Computed values

non-crystalline InGaZnO4, O atom (bonded to 3 In and 1 Ga at 1.91 to 2.34 Å), quenched sample no. 8, free of defects by LAK on r²SCAN geometries (remark: such values missed their lab check; a learned potential made the glass) -> ¹⁷O quadrupolar coupling constant C_Q 3.20 MHz